Task: estimate the r²SCAN+rVV10 result for rhombohedral In2PBi (R3m).
Answer: near-Fermi-level density of states (DOS, window half-width ≈ 0.2 eV) 0.135 states/eV per atom